Computed values

FrBCl<sub>4</sub> in Pmn2<sub>1</sub> / r2SCAN+rVV10 / minimum B–Cl interatomic distance 1.86 Å / minimum Fr–Cl interatomic distance 3.44 Å
Sc8P3Te3Se in R-3m / DFT-r2SCAN / minimum Sc–P interatomic distance 2.60 Å / minimum Sc–Se interatomic distance 2.74 Å / minimum Sc–Te interatomic distance 2.95 Å
Sr10CuRu4O20 in I4/m / r2SCAN+U / minimum Ru–O interatomic distance 1.86 Å / minimum Cu–O interatomic distance 2.02 Å / minimum Sr–O interatomic distance 2.42 Å
SrTm<sub>2</sub>O<sub>4</sub> in Pnma / DFT-r2SCAN / minimum Tm–O interatomic distance 2.18 Å / minimum Sr–O interatomic distance 2.58 Å
W2NiB2 in P4/mbm / DFT-r2SCAN / smallest boron–boron separation d<sub>min</sub> 1.80 Å / minimum Ni–B interatomic distance 2.29 Å / minimum W–B interatomic distance 2.32 Å
CsRb<sub>2</sub>Te<sub>2</sub> in Cmcm / r2SCAN+rVV10 / smallest tellurium–tellurium separation d<sub>min</sub> 3.04 Å / minimum Rb–Te interatomic distance 3.52 Å / minimum Cs–Te interatomic distance 3.77 Å
C<sub>11</sub>H<sub>11</sub>I<sub>2</sub>N<sub>5</sub>O<sub>4</sub> in C2/c / r2SCAN+rVV10 / minimum C–H interatomic distance 1.09 Å / minimum C–O interatomic distance 1.22 Å / minimum C–N interatomic distance 1.33 Å / minimum N–I interatomic distance 2.10 Å
FeNiSi in P-62m / DFT-r2SCAN / minimum Ni–Si interatomic distance 2.24 Å / minimum Fe–Si interatomic distance 2.41 Å
Li<sub>2</sub>FeCrO<sub>4</sub> in P-1 / r2SCAN+U / minimum Cr–O interatomic distance 1.99 Å / minimum Fe–O interatomic distance 2.02 Å / minimum Li–O interatomic distance 2.10 Å
Na<sub>2</sub>Ag<sub>3</sub>F<sub>8</sub> in P-1 / DFT-r2SCAN / minimum Ag–F interatomic distance 2.03 Å / minimum Na–F interatomic distance 2.26 Å
CrNb<sub>2</sub>Te<sub>2</sub>Se<sub>4</sub> in P1 / r2SCAN+rVV10 / minimum Nb–Se interatomic distance 2.59 Å / minimum Cr–Te interatomic distance 2.69 Å
Fr<sub>3</sub>BeH<sub>5</sub> in I4/mcm / DFT-r2SCAN / minimum Be–H interatomic distance 1.48 Å / minimum Fr–H interatomic distance 3.01 Å
CsTaSe3 in P63mc / r2SCAN+rVV10 / minimum Ta–Se interatomic distance 2.45 Å / minimum Cs–Se interatomic distance 3.77 Å
Y2Pd5Ga4 in Fmmm / DFT-r2SCAN / minimum Pd–Ga interatomic distance 2.47 Å / minimum Y–Ga interatomic distance 3.16 Å
Li<sub>3</sub>TlU<sub>2</sub>Se<sub>6</sub> in C2/m / r2SCAN+rVV10 / minimum Li–Se interatomic distance 2.68 Å / minimum U–Se interatomic distance 2.69 Å / minimum Tl–Se interatomic distance 3.19 Å
LaYAl in P-6m2 / DFT-r2SCAN / minimum Y–Al interatomic distance 3.13 Å / smallest lanthanum–lanthanum separation d<sub>min</sub> 3.19 Å
UGa3 in Pm-3m / DFT-r2SCAN / minimum U–Ga interatomic distance 3.01 Å
BaLaAgSi<sub>3</sub> in Fmmm / DFT-r2SCAN / smallest silicon–silicon separation d<sub>min</sub> 2.34 Å / minimum Ag–Si interatomic distance 2.52 Å / minimum La–Si interatomic distance 3.23 Å / minimum Ba–Ag interatomic distance 3.39 Å
CaSc<sub>4</sub>Zn<sub>5</sub> in P4/mmm / DFT-r2SCAN / minimum Sc–Zn interatomic distance 2.83 Å / minimum Ca–Zn interatomic distance 3.15 Å
BaCm<sub>2</sub>Si<sub>2</sub>S<sub>8</sub> in Cc / DFT-r2SCAN / minimum Si–S interatomic distance 2.10 Å / closest curium–sulfur separation 2.76 Å / minimum Ba–S interatomic distance 3.06 Å
Na<sub>3</sub>OsBr<sub>8</sub> in C222 / r2SCAN+rVV10 / minimum Os–Br interatomic distance 2.47 Å / minimum Na–Br interatomic distance 2.75 Å
YIr<sub>2</sub>Ga<sub>5</sub> in Immm / DFT-r2SCAN / minimum Ir–Ga interatomic distance 2.41 Å / minimum Y–Ir interatomic distance 3.15 Å
alpha-cesium pentaborate / DFT-r2SCAN / minimum B–O interatomic distance 1.35 Å / minimum Cs–O interatomic distance 3.05 Å
CaY<sub>3</sub>Al<sub>2</sub> in Pmma / DFT-r2SCAN / minimum Y–Al interatomic distance 3.02 Å / smallest calcium–calcium separation d<sub>min</sub> 3.35 Å / smallest yttrium–yttrium separation d<sub>min</sub> 3.35 Å